First-principles data

With r2SCAN, we obtain for CoNi4Zn2Si8 (#12) (spin-orbit: if heavy) a logarithmically averaged phonon energy ħω_log of 22.2 meV, a defect-free London length λL calculated with r2SCAN, including the spin-orbit correction if any of 44 nm, a clean-limit coherence length (r2SCAN, with any SOC correction) of 1269 nm and a product λ⟨ω²⟩ of EPC constant and mean square phonon frequency in r2SCAN, with any SOC correction of 353 meV².
With r2SCAN+U, we obtain for BaCo2Mn2O8 (#12) (temperature: 300) (remark: without scattering by spins) a lattice thermal conductivity along the most conductive direction at room temperature (BTE, r2SCAN+U) of 43.07 W/mK, an average lattice thermal conductivity of the isotopically pure crystal at room temperature (BTE, r2SCAN+U) of 28.24 W/mK, a BTE-calculated LTC along the a axis at room temperature using r2SCAN+U of 37.40 W/mK, a lattice thermal conductivity along the b axis at room temperature (BTE, r2SCAN+U) of 43.07 W/mK and a lattice thermal conductivity along the c axis at room temperature (BTE, r2SCAN+U) of 4.10 W/mK.
Calculations on Ba3CrO5 (#130) with r2SCAN+U yield an E_form of -2.80 eV atom⁻¹.
With r2SCAN+rVV10, we obtain for Be6PdPtTe8 (Pmm2) a shear modulus of 22 GPa and an E of 59 GPa.